When BaAg2AlTe4 (I-42m) (keeping the BaAg2AlSe4 lattice) is calculated with r²SCAN, the density of states within about 0.2 eV of the Fermi energy is 0.302 states/eV per atom.
When KBrF6 (R-3m) is calculated with GGA-PBEsol, the hole effective mass (harmonic mean over directions) is 2.792 m₀.
When Ca3Cu2Hg2P4 (P-3m1) is calculated with PET-OMAD-S (machine-learned potential), the lowest ω_opt(Γ) (< 0 if imaginary) is 30.21 cm-1.
We ran GGA-PBEsol on Mg2NCl (R-3m) and found that its electron effective mass is 0.24 m₀.
We ran rMS-RPBEl on Sc4Si5Ge3 (Cm) and found that its density of states within about 0.4 eV of the Fermi energy is 0.388 states/eV per atom.
We ran PBEsol+SOC on AuCu3-type UPb3 (remark: not the ground state; doubtful) and found that its magnetic moment per atom is 0.4 μ_B/atom.
When ordered In0.5Al0.5As0.5Sb0.5 (P21/m) (keeping the InAlPSb lattice) is calculated with GGA-PBEsol, the mean nearest-neighbour distance is 2.637 Å and the mean distance between the arsenic site and the 5 closest atoms is 2.570 Å.
We ran mBEEF on ZnZrF6 (R-3) and found that its volume is 16 Å³ per atom.
We ran LDA on C7H8Cl2O4 (C2) (at 8 GPa) and found that its calculated smallest valence-to-conduction band gap at the same k-point is 3.199 eV.
When Nb2TaC2 (C2/c) is calculated with r²SCAN, the density of states within about 0.2 eV of the Fermi energy is 0.365 states/eV per atom, the G_H is 139.2 GPa, the Hill-averaged Young's modulus is 350.9 GPa, the ν_H is 0.261, the speed of sound (longitudinal, polycrystalline) is 6.577 km/s and the aggregate shear-wave velocity V_S is 3.741 km/s.
We ran r²SCAN on In2Sb7 (P-31m) (remark: doubtful) and found that its density of states within about 0.2 eV of the Fermi energy is 0.326 states/eV per atom.
We ran LDA on MgHf2B6 (P6/mmm) and found that its ΔH_f is -0.8 eV/atom.
We ran HSE on Ta4Nb3 (P6/mmm) and found that its ΔH_f is 0.1 eV/atom.
We ran GGA-PBEsol on Np2Ni2In (P4/mbm) (+3.6% strain along [110], no Poisson relaxation) (remark: not the ground state; doubtful) and found that its E(ε) − E(0) is 9.950 meV atom⁻¹.
When Rh5AgP (P4/mmm) is calculated with PET-OMat-S (machine-learned potential), the G_H is 78.03 GPa, the Hill-averaged Young's modulus is 206.9 GPa, the C11 is 289.0 GPa, the C12 is 157.1 GPa, the C13 is 146.4 GPa and the C33 is 303.9 GPa.
We ran PET-OMat-S (machine-learned potential) on V7Co (Im-3m) and found that its ΔH_f is -0.1 eV/atom.